crystal, space group, case, theory, remark, result
"In-Ga-Zn oxide (amorphous, 2:1:2 metal atomic ratio)", -, "O atom (bonded to 1 In, 1 Ga and 2 Zn; to 1 Ga and 2 Zn without the defect; 2.96 Å from the defect) at an O vacancy holding two H (charge +2; as one H on metal and a hydroxyl; the missing O was bonded to 1 In, 1 Ga and 1 Zn; nearest metals Ga at 1.7 Å, In at 2.3 Å, Zn at 2.4 Å, In at 3.3 Å and Zn at 3.4 Å)", LAK on r2SCAN geometries, such values missed their lab check; a learned potential made the glass, C_Q(¹⁷O) -2.10 MHz
beta-Ga2O3, C2/m, "Na on Ga's site, on the Ga site with 6 O neighbours at a mean 2.00 Å, net spin 1 μB at charge +1 and 0 μB at charge 0", HSE06, "the carrier changes its orbital on the way; the host also self-traps holes; such barriers missed their lab check, and real ones can be far lower", Marcus activation energy for hole capture by the defect in charge state 0 0.01 eV
"In-Ga-Zn oxide (amorphous, 2:1:3 metal atomic ratio)", -, "In atom (neighbours O at 2.13, 2.19, 2.19, 2.22 and 2.23 Å; H at 1.97 Å; nearest metal Zn at 2.96 Å; 1.97 Å from the defect) at an O vacancy holding one H (charge +1; as H on metal; the missing O was bonded to 4 In; nearest metals In at 2.1 Å, In at 2.2 Å, In at 2.4 Å, In at 2.7 Å and Zn at 3.0 Å)", LAK ΔSCF on r2SCAN geometries, "not checked against measurements; a learned potential made the glass; without the cell's charged background, about 0.2 eV higher per unit of positive charge", "In 3d chemical shift in binding energy, referenced to the average of all In sites in the defect-free film -0.24 eV"
m-HfO2, -, "Y replacing Hf complexed with F replacing O (Y_Hf–F_O), charge +1, spin 1/2, on the O site with 3 Hf at a mean 2.08 Å, about C1 symmetry, nucleus: F with 2 Hf at 2.11 to 2.26 Å and 1 Y at 2.23 Å, part of the defect, 2.82 Å from the atom with the most spin", PBEsol on HSE06 geometries, in a test radical the isotropic part was over 25% off the all-electron value, a_iso(¹⁹F) 1.31 MHz; anisotropic ¹⁹F hyperfine constant b (A∥ = a + 2b) 4.78 MHz
"ZnO, layered hexagonal, buckling suppressed by constraint, Be dopant on 8.33% of cation sites", -, "clamped to the wurtzite phase's (0001) plane at -2% biaxial strain, one quasi-random Zn44Be4O48 cell", HSE06 on r2SCAN+rVV10 geometries, not checked against measurements, "top of the valence band relative to that in the wurtzite film after aligning at the anion sites -0.03 eV; energy of the lowest unoccupied state measured from the wurtzite film's, with the anions as the common reference 0.06 eV"
Ge-I, -, "N on a lattice site complexed with C on a lattice site (N_Ge–C_Ge), net spin 1 μB at charge 0 and 0 μB at charge -1", r2SCAN, such energies were too low in their lab check, "photon energy of vertical emission on electron capture at charge 0, if radiative 0.17 eV; optical ionization energy (vertical) for electron detrapping from charge -1 0.34 eV; vertical luminescence energy for valence-band hole capture, initial defect charge -1 0.11 eV; Franck-Condon photoionization energy for hole release from charge 0 0.28 eV"
rutile GeO2, P4_2/mnm, "Cr replacing Ge (Cr_Ge), in its lowest form at each charge", HSE06, not checked against measurements, charge-state transition level (0/−1) referenced to the VBM 1.56 eV; ∂(ε(0/-1) − E_VBM)/∂P 20 meV/GPa; rate of change with pressure of EC − ET for the (0/-1) level 33 meV/GPa
SrTiO3 in the amorphous state, -, "reaction Ti-O + NH3 → Ti-NH2 + H-O of one molecule with one Ti-O bond, at one 1.77 Å bond picked for a low transition state, with the attacked Ti bonded to 5 O, and the leaving O to 1 Ti and 3 Sr at angles of 91°, 100° and 147° to the bond", PBE0-D3(BJ) on r2SCAN+rVV10 geometries, "barely checked against measurements; a learned potential made the glass; other bonds change too; probably about 0.2 eV too low, to judge by coupled cluster on molecules; the search is unsure in glasses with a metal; the attacked bond doesn't fully break", relative TS energy ΔETS (w.r.t. the gas-phase reactant and guest-free glass) 0.40 eV
w-AlN, -, "Pd replacing Al (Pd_Al), charge -2, spin 1/2, about Cs symmetry", DD-PBE0 on HSE06 geometries, -, summed spin population Σρ(Al) 0.03 electrons; summed spin population Σρ(N) 0.26 electrons; summed spin population Σρ(Pd) 0.71 electrons
B20 CoSi(001)–TaN(111)–B20 CoSi(001) junction with the rock-salt TaN layer 7 atomic planes thick and terminated by N, -, "listed from the bottom up, matched at 5:12:5 surface cells, strained by up to 2.7%, each crystal's close-packed rows turned from the last one's by 7° then 7°", r2SCAN + Landauer transport, "this method missed its lab check on sharp joins of pure metals; an idealized interface; sensitive to the Fermi level; a layer is distorted or partly rebuilt; sensitive to the cell, as the crystal has few channels", "ASR (area-specific resistance) 164 fΩ m²; area-normalised Landauer conductance, G/A 0.005592 ×10¹⁵ S/m²"
"NH3-assisted aqueous reaction Si(OSiH3)2(NH2)-NHSiH3 + H2O (Si–N cleavage, Si oxynitride cluster model)", -, "3 further explicit waters, etchant at 1 mol/L, associative path", PBE0-D3(BJ)/SMD//B3LYP-D4, this method missed its lab check, "ΔGRC relative to isolated reactants (T = 25 °C) 21.4 kJ mol⁻¹; ΔG‡(TS1) vs. separated reactants (Si–O formation + H transfer, 25 °C) 44.3 kJ mol⁻¹; G_rel of the 1st intermediate (adduct, T = 25 °C, referenced to separated reactants) 40.1 kJ mol⁻¹; G(TS2) − G(separated reactants) for H transfer at 25 °C 42.1 kJ mol⁻¹; relative free energy at 25 °C of the adduct formed as the second intermediate, with the sum of the isolated reactants set to zero 0.0 kJ mol⁻¹; Int3 adduct free energy vs. free reactants (25 °C) 14.7 kJ mol⁻¹"
"hydroxylated α-cristobalite SiO2(101) (single silanols, 4.9 OH/nm²)", -, "band of the Si-O stretch of OH bonded to Si (mixed with the symmetric N-C stretch of CH3 bonded to N; the higher in wavenumber of 2 such; one mode per cell) at the reacting site before the step O-Mo(NMe2)3* → O-MoH(NMe2)2* + MeN=CH2 (earlier: Mo(NMe2)4 binds at O-H and loses NMe2 as HNMe2), 1.6 nm² cell", rev-vdW-DF2, such values missed their lab check in r2SCAN+rVV10, harmonic normal-mode frequency 931 1/cm
HfZrO4, Pc, "Y replacing Hf (Y_Hf), polar orthorhombic phase, Hf and Zr in alternate (001) planes, charge 0, spin 1/2, about C1 symmetry, nucleus: Hf with 7 O at 2.02 to 2.22 Å, 2.21 Å from the atom with the most spin", HSE06, "a lower, rearranged state exists; the defect's images may have set the spin's place; the isotropic part lacks core polarization", smallest-magnitude principal value of the ¹⁷⁷Hf hyperfine tensor -20.4 MHz; ¹⁷⁷Hf HFC principal value Aii (second largest in magnitude) -21.6 MHz; largest-magnitude principal value of the ¹⁷⁷Hf hyperfine tensor -23.4 MHz
"In-Ga-Zn oxide (amorphous, 3:2:1 metal atomic ratio)", -, "Zn atom (bonded to 4 O; 3.78 Å from the defect) at an O vacancy (charge +2; the missing O was bonded to 2 In and 1 Ga; nearest metals Ga at 2.3 Å, In at 2.5 Å, In at 2.6 Å, Zn at 2.9 Å and In at 3.1 Å)", LAK on r2SCAN geometries, "such values missed their lab check; a learned potential made the glass; the sign means little, as η is near 1", ⁶⁷Zn quadrupolar coupling constant C_Q -20.5 MHz
β-Si3N4(0001) with respective NH2 and NH surface densities of 6.0 and 6.0 nm⁻², -, "reaction N-H* + N-Zr(NMe2)3* → (N)2Zr(NMe2)2* + HNMe2 (later ligand exchange; following N-H* + Zr(NMe2)4 → N-Zr(NMe2)3* + HNMe2; the grafted Zr is bonded to one NH and one NH2 of the surface), 1.50 nm² cell", r2SCAN+rVV10, not checked against measurements; may be largely strain, "energy of reaction including desorption of the gaseous product 0.73 eV; reaction energy to the adsorbed products, before desorption -0.01 eV; desorption energy of the gas-phase product 0.74 eV"
reaction Cu(P(CH3)3)(Cp)* → Cu(Cp)* + P(CH3)3* on Al-terminated θ-CuAl2(001) precovered with 6.0 C2H5 per nm², -, 1.83 nm² cell, RPBE//rev-vdW-DF2, "the surface itself rearranges; the layer rearranges into a higher form than its reference, and a lower one may exist; the search may have missed a lower arrangement of the layer; getting through the layer probably has a higher barrier; it binds differently on the clean surface", "transition-state energy relative to that on the clean surface, both referenced to the gas phase 3.67 eV"
the transition state of the gas-phase oxidative addition RhCl3 + CH3CH2I → Rh(C2H5)Cl3I, -, triplet path, ωB97X-D3(BJ), -, imaginary frequency magnitude 308 1/cm; net Hirshfeld charge on the first reactant moiety -0.30 e; spin density summed over the first reactant's atoms 1.79
Si2N2O, Cmc21, "Cu on Si's site, net spin 3 μB at charge 0 and 2 μB at charge -1", HISS, such values missed their lab check, luminescence band width at 0 K for capture of an electron by the defect with charge 0 0.62 eV; emission linewidth at 0 K for hole capture by the -1 charge state 0.56 eV
a-HfO2 on a-In3GaZn2O8, -, "O atom (bonded to 1 H at 0.99 Å, 1 Zn at 2.17 Å, 1 In at 2.18 Å and 1 Hf at 2.28 Å; bonded to the added H; 0.5 Å into the amorphous In3GaZn2O8 from the interface) at an O vacancy with added 2 H (charge +2; 0.4 Å into the amorphous In3GaZn2O8 from the interface) in a stack", PBEsol ΔSCF on HSE06 geometries, atoms' shifts narrowly missed their lab check; one small model of the interface, "O 1s binding energy shift relative to the average inside the defect-free amorphous In3GaZn2O8 1.85 eV; ΔE_init(O 1s) relative to the mean binding energy inside defect-free a-In3GaZn2O8 1.30 eV; O 1s final-state shift, referenced to the mean peak position in the interior of the pristine amorphous In3GaZn2O8 0.55 eV"
C on O's site with added F near the interface of amorphous HfO2 on amorphous In2O3, -, 6.4 Å into the amorphous In2O3 from interface 1, HSE06, one site in one model; shallow levels aren't counted; includes a wider rearrangement of the stack; its depth differs with its charge, only stable charge state within the gap of amorphous In2O3 5 e
cubic Sc2O3, Ia-3, "Zr on Sc's site next to interstitial H, in its lowest form at each charge", DD-r2SCAN, the pair may not be bound; not checked against measurements, charge-state transition level (0/−2) referenced to the VBM 6.12 eV; ∂(ε(0/-2) − E_VBM)/∂P 19 meV/GPa; rate of change with pressure of EC − ET for the (0/-2) level -11 meV/GPa
wurtzite GaN, P63mc, "As on N's site next to Sc on Ga's site, charge +2, spin 1, about Cs symmetry, nucleus: Ga with 3 N at 1.89 to 1.91 Å and 1 As at 2.41 Å, 2.41 Å from the atom with the most spin, mean of 2 alike", PBEsol on HSE06 geometries, the isotropic part lacks core polarization, isotropic hyperfine parameter a(⁶⁹Ga) -33.3 MHz; axial hyperfine coupling constant b of ⁶⁹Ga (with A∥ = a + 2b) 11.5 MHz
Ga7AlAs8, F-43m, "Si replacing As (Si_As), an ordered alloy, on the 16e site with 4 Ga neighbours at a mean 2.46 Å", HSE06, "spin-orbit coupling matters here, and is left out; may be too deep; not checked against measurements", charge-state transition level (0/−1) referenced to the VBM 0.12 eV; charge-state transition level (0/−1) under the CBM 1.36 eV
"Hf-doped layered hexagonal AlN with charge-compensating cation vacancies (Hf on 6.25%, vacancies on 2.08% of cation sites), layers held flat", -, "clamped to the wurtzite phase's (0001) plane at +2% biaxial strain, one quasi-random Al44Hf3N48 cell", r2SCAN+rVV10, not checked against measurements, energy relative to the wz film 222.9 meV per formula unit
gas-phase abstraction Ti(CH3CH(CH3)O)4 + OH → Ti(CH3CH(CH2)O)(CH3CH(CH3)O)3 + H2O, -, -, transition-state theory with Eckart tunneling on PW6B95-D3(BJ)//ωB97X-D3(BJ), "not checked against measurements; overstated, as the saddle lies below the reactants", log10 of the high-pressure-limit rate constant (cm³ molecule⁻¹ s⁻¹) at 100 °C -10.5; log10 of the high-pressure-limit rate constant (cm³ molecule⁻¹ s⁻¹) at 200 °C -11.1; log10 of the high-pressure-limit rate constant (cm³ molecule⁻¹ s⁻¹) at 300 °C -11.5; log10 of the high-pressure-limit rate constant (cm³ molecule⁻¹ s⁻¹) at 400 °C -11.8
"Hf0.5Zr0.5O2 (polar orthorhombic, No. 29) doped with Al and P on 3.12% and 3.12% of the cation sites respectively", -, "stress-free, one quasi-random Hf15Zr15AlPO64 cell", r2SCAN+rVV10, "not checked against measurements; uncertain, as one strain is very soft", "Hill average of the bulk modulus, KH 198 GPa; polycrystalline shear modulus in the Hill approximation 93 GPa"
gas-phase protolysis SiH(N(CH3)2)3 + PH3 → CH3N(CH3)Si(N(CH3)2)(PH2)N(CH3)CH3 + H2, -, -, r2SCAN-D4//ωB97X-D3(BJ), the same calculation in ωB97M-V missed its lab check on activation energies, singlet TS enthalpy relative to isolated reactants (T = 298 K) 217.4 kJ mol⁻¹
rutile SnO2, -, "Pt replacing Sn (Pt_Sn), charge +1, spin 1/2, about D2h symmetry, nucleus: Sn with 6 O at 2.06 to 2.11 Å, 3.73 Å from the atom with the most spin, mean of 4 alike", r2SCAN on HSE06 geometries, the isotropic part lacks core polarization, isotropic ¹¹⁹Sn hyperfine coupling constant A_iso 13.4 MHz; axial component b of the tin-119 hyperfine tensor (A∥ = A_iso + 2b) -0.23 MHz
amorphous GaZnO_x (Ga/Zn = 1/2), -, "O atom (bonded to 1 Ga and 3 Zn; 3.24 Å from the defect) at an O vacancy (charge 0; the missing O was bonded to 2 Ga and 2 Zn; nearest metals Ga at 1.5 Å, Zn at 1.5 Å, Ga at 1.9 Å, Zn at 2.9 Å and Ga at 3.5 Å)", r2SCAN, not checked against measurements; a learned potential made the glass; with the core hole its sign may differ, initial-state oxygen 1s core-electron binding energy minus its mean value in the film without defects -0.01 eV; initial-state ΔBE(O 1s) vs. the same atom without the defect 0.02 eV
gas-phase ligand exchange Cu(hfac)(vtms) + BH3 → CuH(vtms) + BH2OC(CF3)(CHC(CF3)(O)), -, "hfac: hexafluoroacetylacetonate, vtms: vinyltrimethylsilane, SiC5H12", transition-state theory with Eckart tunneling on PW6B95-D3(BJ)//ωB97X-D3(BJ), "not checked against measurements; overstated, as the saddle lies below the reactants", log10 of the high-pressure-limit rate constant (cm³ molecule⁻¹ s⁻¹) at 100 °C -10.2; log10 of the high-pressure-limit rate constant (cm³ molecule⁻¹ s⁻¹) at 200 °C -9.6; log10 of the high-pressure-limit rate constant (cm³ molecule⁻¹ s⁻¹) at 300 °C -9.7; log10 of the high-pressure-limit rate constant (cm³ molecule⁻¹ s⁻¹) at 400 °C -10.2
bare Ru(0001) surface, -, "band of the scissor of CH2 bonded to O and Ru (one mode per cell) at the reacting site after the step OMe* → H2C=O* + H* (earlier: OMe is adsorbed alone), 1.0 nm² cell", r2SCAN+rVV10, not checked against measurements; the product may have lower forms, out-of-plane IR intensity per cell 1.2 km/mol
single Si atom adsorbed on Os(0001), -, -, transition-state theory on RPBE with r2SCAN+rVV10's prefactor, the same calculation in r2SCAN+rVV10 missed its lab check on barriers, jump rate per path along the easiest diffusion direction at 25 °C 2.8e+06 s⁻¹; jump rate per path along the easiest diffusion direction at 100 °C 5.2e+07 s⁻¹; jump rate per path along the easiest diffusion direction at 250 °C 1.5e+09 s⁻¹; jump rate per path along the easiest diffusion direction at 400 °C 9.2e+09 s⁻¹